First-principles data

hybrid DFT (HSE06) gives Dy2Pt2O7 (P2_1, #4) (remark: 4f levels left out) a computed band gap Eg of 1.72 eV.
hybrid DFT (HSE06) gives Bi3O4F (I23, #197) a computed band gap Eg of 3.72 eV.
DD-RSH-CAM with spin-orbit coupling predicts that silver bismuth sulfide (P3_121, #152) has a computed band gap Eg of 1.01 eV. As measured, AgBiS2 (phase not stated) has a band gap of 0.9 eV (reflectivity).
an optimally tuned hybrid with spin-orbit coupling gives CdSc2SeS3 (R-3m, #166) a computed band gap Eg of 2.20 eV.
DFT-PBEsol predicts that TlBi12O20 (I23, #197) has a computed band gap Eg of 0.00 eV.
r2SCAN+rVV10 predicts that BeAu2O3(OH)F (Cmcm, #63) has a computed band gap Eg of 1.79 eV.
hybrid DFT (HSE06) predicts that KGaAl2Te4 (C2/c, #15) has a computed band gap Eg of 2.27 eV.
hybrid DFT (HSE06) predicts that ordered Sn0.1Si0.9 (I-4m2, #119) has a computed band gap Eg of 0.79 eV.